{"formula": "ScNaSe2O6", "sg": "Pnma, orthorhombic", "case": "+2.25% shear strain between [010] and [100]", "xc": "r2SCAN meta-GGA", "shear stress [GPa]": -0.053}
{"formula": "cubic perovskite TiBaO3", "case": "+0.75% shear strain between [110] and [001]", "xc": "DFT (PBE)", "shear stress [GPa]": 0.893}
{"formula": "HfCuF6", "sg": "P-1, triclinic", "case": "+1.5% shear strain between [100] and [010]", "xc": "DFT (PBEsol)", "remark": "doubtful", "shear stress [GPa]": 0.636}
{"formula": "MgHg2SeTe2", "sg": "P3m1", "case": "+2.25% shear strain between [0001] and [11-20]", "xc": "DFT-LDA", "shear stress [GPa]": 0.267}